[DFT (PBEsol)] Cu [Fm-3m], (311) surface, 4.3 Å film: γ_surf = 1.94 J/m² [experimental value: Cu (Fm-3m): mean surface energy = 1.78 J/m²]
[DFT (PBEsol)] In4O3Te3 [Cm, no. 8], (010) facet, slab thickness = 8.3 Å: γ_surf = 0.35 J/m²
[DFT (PBE)] cobalt monoarsenide [Pnma, no. 62], (010) facet, slab thickness = 5.2 Å: γ_surf = 1.28 J/m²
[DFT (PBE)] MgPb [Pmma, no. 51], (100) facet, slab thickness = 10.7 Å (remark: doubtful: it includes the strain energy of another functional's geometry): γ_surf = 0.34 J/m²
[revPBE] PtPdSe4 [P21/c], (010) surface, 11.6 Å film (remark: doubtful: it includes the strain energy of another functional's geometry): γ_surf = 0.60 J/m²
[PET-OMAD-S (machine-learned potential)] Ta2NbIr [Fm-3m, no. 225], (110) facet, slab thickness = 9.0 Å: γ_surf = 2.49 J/m²
[PET-OMAD-S (machine-learned potential)] WTeO6 [R-3], (10-10) surface, 4.4 Å film: γ_surf = 0.55 J/m²
[PET-OMat-S (machine-learned potential)] ZnAl3C3 [R3m, no. 160], (11-20) facet, slab thickness = 6.8 Å: γ_surf = 1.72 J/m²